At the rev-vdW-DF2 level, CF* on Pt(111) shows a smallest bond length between C of the adsorbate and Pt of the surface of 2.00 Å and a d_C–F of the adsorbed species of 1.33 Å.